First-principles data

| compound | system | functional | minimum bond length r_min(Ti–Cl) [angstrom] | longest bonded Ti–Cl distance [angstrom] | Ti–O distance to the aqua ligand [angstrom] |
|---|---|---|---|---|---|
| [TiCl5(H2O)]⁻ in aqueous solution | octahedrally coordinated, singlet spin state | B3LYP-D4/C-PCM with no outer waters | 2.268 | 2.354 | 2.215 |